amorphous InGaZnO4 of low density (4.75 g/cm³), O atom (bonded to 2 In and 1 Zn; 3.49 Å from the defect) at an O vacancy holding two H (charge +2; as one H on metal and a hydroxyl; the missing O was bonded to 2 In and 1 Ga; nearest metals Ga at 1.7 Å, In at 2.0 Å, In at 2.3 Å, In at 3.6 Å and Zn at 4.6 Å) / LAK on r2SCAN geometries (remark: such values missed their lab check; a learned potential made the glass) / quadrupole coupling C_Q of ¹⁷O 4.26 MHz